- clean α-Al2O3(0001) surface, ordered monolayer of the carboxylic acid C7HF5O2 (R-COOH → RCOO* + H*, R = pentafluorophenyl, H* on a surface anion), 3.41 molecules/nm², 2 per cell: r²SCAN+rVV10 on rev-vdW-DF2 geometries (remark: this kind of calculation missed its lab check; such changes were mostly too negative) change in work function on coating (the step in the vacuum level, with no band bending) 0.08 eV